First-principles data

[PBEsol] orthorhombic SiGeO4 [Cmmm, #65]: lattice constant a = 6.130 Å, lattice constant b = 6.064 Å, lattice constant c = 2.782 Å, density = 5.290 g/cm³, mean distance to the nearest neighbour = 1.808 Å, mean distance from Si to its 6 nearest neighbours = 1.798 Å
[PBEsol] Bi2O2S [I4/mmm]: lattice constant a = 3.823 Å, lattice constant c = 11.92 Å, density = 9.186 g/cm³, mean distance to the nearest neighbour = 2.482 Å, shortest distance between two atoms = 2.304 Å
[PBE] orthorhombic Si3Ge [Imm2, #44]: lattice constant a = 3.904 Å, lattice constant b = 12.89 Å, lattice constant c = 6.756 Å, density = 3.064 g/cm³, mean distance to the nearest neighbour = 2.378 Å, shortest distance between two atoms other than H = 2.361 Å
[PET-OMAD-S (machine-learned potential)] orthorhombic PtZrSi2 [Pmn21, #31], Zn substitutional on Pt, on 1 of 8 sublattice sites: substitution energy = 1.93 eV